{"compound": "dissociation of adsorbed CH3N(CH)CH3 into adsorbed CH3N(C)CH3 and H on Rh(111)", "method": "rev-vdW-DF2", "C-H separation at the saddle point for the dissociating bond [angstrom]": 1.34, "magnitude of the imaginary frequency at the transition state in the rigid-slab approximation [cm-1]": 247, "transition-state net Bader charge of the adsorbate [e]": -0.07, "ΔE_ZPE‡ for the forward reaction [eV]": -0.13}
{"compound": "the reaction CpH* → (Cp)* + H* on Si-terminated hexagonal MoSi2(10-11)", "method": "rev-vdW-DF2", "C-H separation at the saddle point for the dissociating bond [angstrom]": 1.67, "magnitude of the imaginary frequency at the transition state in the rigid-slab approximation [cm-1]": 759, "transition-state net Bader charge of the adsorbate [e]": -1.07, "ΔE_ZPE‡ for the forward reaction [eV]": -0.20}
{"compound": "reaction CCCHCHO* + O* → CCCHCO* + OH* on the Cu(111) surface", "method": "rev-vdW-DF2", "C-H separation at the saddle point for the dissociating bond [angstrom]": 1.42, "hydrogen-oxygen distance in the activated complex (bond being formed) [angstrom]": 1.29, "magnitude of the imaginary frequency at the transition state in the rigid-slab approximation [cm-1]": 1603, "transition-state net Bader charge of the adsorbate [e]": -1.83, "ΔE_ZPE‡ for the forward reaction [eV]": -0.19}
{"compound": "step from cyclo[C(CHCH3)CHCH(O)CHCH]* and O* (initial state) to cyclo[C(CCH3)CHCH(O)CHCH]* and OH* (final state) on the Ru(10-11) facet", "method": "rev-vdW-DF2", "remark": "a lower path, on which other bonds change too, may exist", "C-H separation at the saddle point for the dissociating bond [angstrom]": 1.60, "hydrogen-oxygen distance in the activated complex (bond being formed) [angstrom]": 1.30, "magnitude of the imaginary frequency at the transition state in the rigid-slab approximation [cm-1]": 1573, "transition-state net Bader charge of the adsorbate [e]": -1.75, "ΔE_ZPE‡ for the forward reaction [eV]": -0.15}
{"compound": "CH3(ads) → CH2(ads) + H(ads) on CoSi(100) with mixed Co/Si termination", "method": "rev-vdW-DF2", "C-H separation at the saddle point for the dissociating bond [angstrom]": 1.79, "magnitude of the imaginary frequency at the transition state in the rigid-slab approximation [cm-1]": 645, "transition-state net Bader charge of the adsorbate [e]": -0.85, "ΔE_ZPE‡ for the forward reaction [eV]": -0.11}
{"compound": "dissociation of adsorbed CH3CH2CH2CH2 into adsorbed CH3CH2CH2CH and H on Ni(111)", "method": "rev-vdW-DF2", "C-H separation at the saddle point for the dissociating bond [angstrom]": 1.60, "magnitude of the imaginary frequency at the transition state in the rigid-slab approximation [cm-1]": 874, "transition-state net Bader charge of the adsorbate [e]": -0.33, "ΔE_ZPE‡ for the forward reaction [eV]": -0.10}
{"compound": "dissociation of adsorbed CH3N(CH2)CH2 into adsorbed CH3N(CH)CH2 and H on Mo(110)", "method": "rev-vdW-DF2", "C-H separation at the saddle point for the dissociating bond [angstrom]": 1.56, "magnitude of the imaginary frequency at the transition state in the rigid-slab approximation [cm-1]": 1055, "transition-state net Bader charge of the adsorbate [e]": -0.97, "ΔE_ZPE‡ for the forward reaction [eV]": -0.14}
{"compound": "dissociation of adsorbed CH3CH2CH2CH2 into adsorbed CH3CH2CH2CH and H on Pt(111)", "method": "rev-vdW-DF2", "C-H separation at the saddle point for the dissociating bond [angstrom]": 1.51, "magnitude of the imaginary frequency at the transition state in the rigid-slab approximation [cm-1]": 712, "transition-state net Bader charge of the adsorbate [e]": 0.10, "ΔE_ZPE‡ for the forward reaction [eV]": -0.12}